Calculated properties

We ran r2SCAN+SOC on B5 N8 Sc3 (P3m1, trigonal) (remark: doubtful: it includes the strain energy of another functional's geometry) and found that its formation energy is -0.42 eV per atom.
As measured, ZrTiO4 (Pbcn) has a formation enthalpy of -2024.1 kJ/mol (298 K). When zirconium titanate (ZrTiO4) (P21/m, monoclinic) is calculated with PBEsol, the formation energy is -3.27 eV per atom.
When Ge1 N4 Si2 (Pm, monoclinic) is calculated with PBEsol, the lattice constant a is 7.760 Å, the lattice constant b is 2.968 Å, the lattice constant c is 7.769 Å, the density is 3.953 g/cm³, the mean distance to the nearest neighbour is 1.755 Å and the β of the conventional cell is 119.8 °.
We ran r2SCAN on Mg1 S2 Zn1 (Cm, monoclinic) ((001) in-plane biaxial strain of +2.4%) and found that its energy relative to the unstrained cell is 8.880 meV/atom and its mean in-plane stress, positive in tension is 2.838 GPa.